Simulation summary

- AlB2-type TiB2 [P6/mmm]: DFT-PBEsol (remark: doubtful) unscreened plasma energy averaged over polarisation directions 3.527 eV, Drude ħω_p (ab-plane component) 3.622 eV, intraband plasma frequency ωp (E ∥ c) 3.329 eV, ρλ figure of merit for c-axis transport 28.88 10⁻¹⁶ Ω m²
- rhombohedral Zn₃Ga₂ [R-3m, rhombohedral]: DFT-PBEsol unscreened plasma energy averaged over polarisation directions 10.25 eV, Drude ħω_p (ab-plane component) 9.850 eV, intraband plasma frequency ωp (E ∥ c) 11.00 eV, (ρλ)_avg over directions 6.819 10⁻¹⁶ Ω m², resistivity–mean free path product in the basal plane 7.191 10⁻¹⁶ Ω m², ρλ figure of merit for c-axis transport 6.179 10⁻¹⁶ Ω m²